Calculated properties

| crystal | space group | system | functional | volume [Å³ per atom] |
|---|---|---|---|---|
| TaRh2Al | P4/mmm | uniaxially strained by -2% along [110] | PBEsol | 14 |